First-principles data

LiRuP (space group P-62m) was studied in DFT (PBEsol), where its formation energy equals -0.65 eV/atom.

Ag2ClF (space group P4/mmm) was studied in DFT (r2SCAN), where its formation energy equals -0.86 eV/atom.

GaAl<sub>2</sub>H<sub>9</sub> (space group P-3m1) was studied in PET-MAD-S 1.6 (machine-learned potential), where its formation energy equals 0.09 eV/atom.

Within MACE-MPA-0 (machine-learned potential), 6H-silicon carbide (input structure: variant 2 in space group P63mc) is found to have a formation energy of -0.28 eV/atom. In experiments on it, the formation enthalpy is -65.2 kJ/mol, or -0.338 eV/atom (6H, 298 K).

YAl<sub>2</sub> (yttrium dialuminide) (space group Fd-3m) was studied in AM05 (remark: doubtful: it includes the strain energy of another functional's geometry), where its formation energy equals -0.55 eV/atom. When YAl2 (Fd-3m) is measured, the formation enthalpy is -151 kJ/mol (298 K).

Within MS2, MnPd<sub>2</sub>As (space group Fm-3m) (remark: doubtful: it includes the strain energy of another functional's geometry) is found to have a formation energy of -0.34 eV/atom.

Y<sub>3</sub>Ga<sub>8</sub> (space group Immm) was studied in PET-OMat-S (machine-learned potential), where its formation energy equals -0.53 eV/atom.

Within DFT (LDA), ordered ScIn<sub>0.5</sub>Ga<sub>0.5</sub>Se<sub>3</sub> (space group P-6m2) is found to have a formation energy of -0.94 eV/atom.

Within DFT (PBE), La<sub>2</sub>ScLuO<sub>6</sub> (space group Pm) is found to have a formation energy of -3.42 eV/atom.

CaCdBr<sub>4</sub> (space group P2/m) was studied in PET-OMat-S+D3(BJ) (machine-learned potential), where its formation energy equals -1.72 eV/atom.

Within DFT (PBE), Cu<sub>2</sub>ScAlO<sub>4</sub> (space group P-3m1) is found to have a formation energy of -2.16 eV/atom.

Ti<sub>4</sub>Co<sub>7</sub>Si<sub>6</sub> (space group Im-3m) was studied in AM05 (remark: doubtful: it includes the strain energy of another functional's geometry), where its formation energy equals -0.85 eV/atom.

Within PET-MAD-S 1.6 (machine-learned potential), LiTaS<sub>3</sub> (space group R3c) is found to have a formation energy of -1.16 eV/atom.

TiTaNbC<sub>3</sub> (space group P-3m1) (P-3m1-type order, 0% pairs of dissimilar atoms) was studied in DFT (PBEsol), where its formation energy equals -0.76 eV/atom.

Within DFT (r2SCAN), ordered Hf<sub>0.5</sub>Zr<sub>0.5</sub>SiO<sub>4</sub> (space group Amm2) (remark: doubtful: it includes the strain energy of another functional's geometry) is found to have a formation energy of -2.90 eV/atom.

GeSb<sub>2</sub>Se<sub>2</sub>Te<sub>2</sub> (space group R3m) was studied in rVV10, where its formation energy equals -0.18 eV/atom.

CaSnS2 (space group R-3m) was studied in DFT (PBEsol), where its formation energy equals -1.30 eV/atom.

Within MACE-MPA-0 (machine-learned potential), ScBi<sub>2</sub>AlO<sub>6</sub> (space group R3) is found to have a formation energy of -2.37 eV/atom.

Zr2HfO6 (space group I4/mmm) was studied in SevenNet-l3i5 (machine-learned potential), where its formation energy equals -3.34 eV/atom.

BiVO<sub>4</sub> (bismuth vanadate) (space group Cmmm) was studied in DFT (PBEsol) (remark: doubtful: it includes the strain energy of another functional's geometry), where its formation energy equals -1.74 eV/atom.

Within DFT (LDA), ordered LaAl<sub>1.5</sub>In<sub>0.5</sub> (space group Pmm2) is found to have a formation energy of -0.48 eV/atom.

Sn3SSeTe (space group P3m1) was studied in PET-MAD-S 1.6 (machine-learned potential), where its formation energy equals -0.36 eV/atom.

Within DFT (PBE), Ca2TiMoO6 (space group P4/mmm) is found to have a formation energy of -2.73 eV/atom.

Within DFT (r2SCAN), ZnInGaTe<sub>4</sub> (space group C2) is found to have a formation energy of -0.48 eV/atom.

Within DFT (LDA), Ga<sub>2</sub>AlAs<sub>3</sub> (space group Cm) (remark: doubtful: it includes the strain energy of another functional's geometry) is found to have a formation energy of -0.38 eV/atom.

YGaAl<sub>2</sub>N<sub>4</sub> (space group Pmmm) was studied in DFT (PBEsol), where its formation energy equals -0.95 eV/atom.

ordered SrZr<sub>0.5</sub>Hf<sub>0.5</sub>O<sub>3</sub> (space group P4/mmm) was studied in SevenNet-0 (machine-learned potential), where its formation energy equals -3.31 eV/atom.

Within DFT (PBE), In<sub>2</sub>AlPSb<sub>2</sub> (space group P3m1) is found to have a formation energy of -0.14 eV/atom.

PbSi<sub>2</sub>Ge<sub>3</sub> (space group C222<sub>1</sub>) was studied in DFT (r2SCAN) (remark: doubtful: it includes the strain energy of another functional's geometry), where its formation energy equals 0.15 eV/atom.

ordered In<sub>0.5</sub>Ga<sub>0.5</sub>As (space group Cm) (Cm-type order, 56% pairs of dissimilar atoms) was studied in PET-OMat-S+D3(BJ) (machine-learned potential), where its formation energy equals -0.21 eV/atom.

Zr2V3N5 (space group R-3m) was studied in MACE-MPA-0 (machine-learned potential), where its formation energy equals -1.26 eV/atom.

Within PBE+U, K<sub>2</sub>CoO<sub>2</sub> (space group P2<sub>1</sub>/c) is found to have a formation energy of -1.45 eV/atom.